* InGaZnO₄ (amorphous, quench rate = 3 K/ps), O atom (neighbours Ga at 1.82 Å (which has 3 O), Ga at 1.85 Å (4 O), In at 2.35 Å (5 O); 2.39 Å from the defect) at an O vacancy holding one H (charge 0; as H on metal; the missing O was bonded to 2 In, 1 Ga and 1 Zn; nearest metals Zn at 1.9 Å, Ga at 1.9 Å, In at 2.0 Å, In at 2.4 Å and Zn at 3.2 Å): r²SCAN (remark: not checked against measurements; a learned potential made the glass; it may ionize in a larger cell; this form is never the stable one in HSE06) oxygen-17 isotropic hyperfine coupling (HFC) -24.2 MHz, smallest-magnitude ¹⁷O A-tensor principal component -13.9 MHz, ¹⁷O HFC tensor principal value of intermediate magnitude -14.1 MHz, ¹⁷O hyperfine principal value (largest in magnitude) -44.5 MHz